Simulation summary

Si substituting for Al at the Σ3 (112)[1-10] symmetric tilt grain boundary in CsCl-type IrAl, one solute atom per 0.88 nm² / PBEsol (remark: not checked against measurements) / Rice-Wang change in the work of separation per solute atom (negative if embrittling) (solute at its most stable site on either fracture surface) -0.83 eV
Si segregant at the Al-terminated Rh(111)/α-Al2O3(0001) coincidence interface, one solute atom per 0.75 nm², matched at 3:1 surface cells, rotated by 30°, Al2O3 strained by -2.2% and -2.2% / r2SCAN (remark: this method missed its lab check; an idealized interface, with no sites tried inside the Al2O3; the cell's two interfaces act on each other across the thin layer; the host has moments that may be an artifact) / Rice-Wang change in the work of separation per solute atom (negative if embrittling) (solute on the Rh fracture surface) -0.14 eV / change in the work of separation per area (solute on the Rh fracture surface) -0.03 J/m²
Al-for-Ni substitution at the (101) twin interface in MnP-type NiSi, one solute atom per 1.01 nm² / PBEsol (remark: not checked against measurements; the fracture surfaces are metastable) / Rice-Wang change in the work of separation per solute atom (negative if embrittling) (solute left where the cleavage finds it) -0.46 eV
interstitial N segregated to the Al3Sc(111)/WC-structured TaN(0001) interface with Ta termination of the TaN, one solute atom per 0.87 nm², matched at 1:4 surface cells, rotated by 0°, TaN strained by -1.6% and -1.6% / RPBE (remark: the same calculation in r2SCAN missed its lab check; an idealized interface, with no sites tried inside the TaN; the conductor would break within itself first) / Rice-Wang change in the work of separation per solute atom (negative if embrittling) (solute on the Al3Sc fracture surface) -0.39 eV
interfacial P at coincident Mo(110)/3C-SiC(111) (Si-terminated), one solute atom per 0.84 nm², matched at 6:5 surface cells, rotated by 19.5°, SiC strained by 2.3% and 0.2% / PBEsol (remark: the same calculation in r2SCAN missed its lab check; an idealized interface, with no sites tried inside the SiC; includes a transfer of charge that parted faces wouldn't have) / Rice-Wang change in the work of separation per solute atom (negative if embrittling) (solute on the SiC fracture surface) -0.89 eV
Al at the Σ9 symmetric tilt grain boundary with [1-10] tilt axis and (221) habit plane in fcc Cu, one solute atom per 0.77 nm² / r2SCAN (remark: only its sign was checked against measurements) / Rice-Wang change in the work of separation per solute atom (negative if embrittling) (solute at its most stable site on either fracture surface) -0.13 eV / change in the work of separation per area (solute at its most stable site on either fracture surface) -0.03 J/m²
Ta solute at the Σ9(114)[1-10] STGB in bcc Mo, one solute atom per 0.84 nm² / PBEsol (remark: only its sign in r2SCAN was checked against measurements) / Rice-Wang change in the work of separation per solute atom (negative if embrittling) (solute left where the cleavage finds it) 0.48 eV
oxygen at the [1-10] tilt Σ11 (113) symmetric coincidence-site-lattice grain boundary in FCC Rh, one solute atom per 0.84 nm² / RPBE (remark: only its sign in r2SCAN was checked against measurements) / Rice-Wang change in the work of separation per solute atom (negative if embrittling) (solute at its most stable site on either fracture surface) -2.91 eV
chlorine substituting for silicon at the (211) twin boundary in C11b WSi2, one solute atom per 0.85 nm² / RPBE (remark: not checked against measurements) / Rice-Wang change in the work of separation per solute atom (negative if embrittling) (solute at its most stable site on either fracture surface) -3.47 eV
Al at the Ir/TaN coincidence phase boundary, (111) plane of Ir against the Ta-terminated (0001) plane of WC-type TaN, one solute atom per 1.02 nm², matched at 16:13 surface cells, rotated by 13.9°, TaN strained by 2.7% and 2.7% / PBEsol (remark: the same calculation in r2SCAN missed its lab check; an idealized interface, with no sites tried inside the TaN; the conductor would break within itself first) / Rice-Wang change in the work of separation per solute atom (negative if embrittling) (solute on the Ir fracture surface) -0.49 eV
F at an interstitial site of the Σ5 (210)[001] symmetrical tilt boundary in CsCl-structured NiAl, one solute atom per 0.73 nm² / PBEsol (remark: not checked against measurements) / Rice-Wang change in the work of separation per solute atom (negative if embrittling) (solute at its most stable site on either fracture surface) -2.73 eV
Cl at the coincidence interface of Cu(111) with Ti-terminated TiN(111), one solute atom per 0.66 nm², matched at 4:3 surface cells, rotated by 30°, TiN strained by -2.4% and -2.4% / r2SCAN (remark: this method missed its lab check; an idealized interface, with no sites tried inside the TiN; the conductor would break within itself first) / Rice-Wang change in the work of separation per solute atom (negative if embrittling) (solute on the Cu fracture surface) -2.75 eV / change in the work of separation per area (solute on the Cu fracture surface) -0.66 J/m²